Computed values

Cd5S2Se4Sn (space group C2/m, no. 12), on the lattice of SnGe5S2Se4
functional: r2SCAN meta-GGA
mean NN distance: 2.768 Å
mean distance between the cadmium site and the 6 closest atoms: 2.840 Å

Ge4Sc2Y (space group Immm, no. 71), on the lattice of YSc2Si4
functional: DFT (PBEsol)
mean NN distance: 2.543 Å
average distance from the Ge site to its first coordination shell: 2.440 Å

AlB2Ru2 (space group Cmmm, no. 65), on the lattice of Fe2AlB2
functional: DFT (PBEsol)
mean NN distance: 2.013 Å
mean distance between the ruthenium site and the 6 closest atoms: 2.192 Å

Nb7Pt (space group I4/mmm, no. 139), on the lattice of V7Pt
functional: r2SCAN meta-GGA
mean NN distance: 2.581 Å
average distance from the Nb site to its first coordination shell: 2.728 Å

O6Sb2Sn (space group C2/c, no. 15), -2.4% biaxial strain in the (001) plane, other dimensions held
functional: r2SCAN meta-GGA
mean NN distance: 1.960 Å
shortest O nearest-neighbour distance: 1.888 Å
maximum first-shell bond length around oxygen: 2.074 Å

F4Si (space group C2/c, no. 15), +2% biaxial strain in the (001) plane, other dimensions held
functional: HSE06+D3
mean NN distance: 1.564 Å
shortest F nearest-neighbour distance: 1.564 Å
maximum first-shell bond length around fluorine: 1.565 Å

O4TiZr (space group C2/m, no. 12), +3% uniaxial strain along [001], other dimensions held
functional: r2SCAN meta-GGA
mean NN distance: 1.925 Å
shortest Ti nearest-neighbour distance: 1.842 Å
maximum first-shell bond length around titanium: 2.265 Å

Al2CuGaRu2 (space group I4/mmm, no. 139), on the lattice of Fe2CuAl2Ga
functional: DFT (PBEsol)
mean NN distance: 2.467 Å
mean distance between the ruthenium site and the 14 closest atoms: 2.663 Å

Ag2S3SnTeZn (space group Cm, no. 8), +4.5% shear strain between [100] and [010]
functional: HSE06 hybrid DFT
mean NN distance: 2.462 Å
shortest Ag nearest-neighbour distance: 2.544 Å
maximum first-shell bond length around silver: 2.793 Å

CuFeGe (space group Cmcm, no. 63), on the lattice of FeCuSi
functional: DFT (PBEsol)
mean NN distance: 2.342 Å
mean distance between the germanium site and the 11 closest atoms: 2.484 Å

BaF5Pd (space group Immm, no. 71), +1% biaxial strain in the (001) plane, other dimensions held
functional: r2SCAN meta-GGA
mean NN distance: 2.071 Å
shortest Ba nearest-neighbour distance: 2.529 Å
maximum first-shell bond length around barium: 2.633 Å

Ag2As2BaCa (space group P-3m1, no. 164), +1.5% uniaxial strain along [11-20], other dimensions held
functional: HSE06 hybrid DFT
mean NN distance: 2.866 Å
shortest As nearest-neighbour distance: 2.646 Å
maximum first-shell bond length around arsenic: 2.662 Å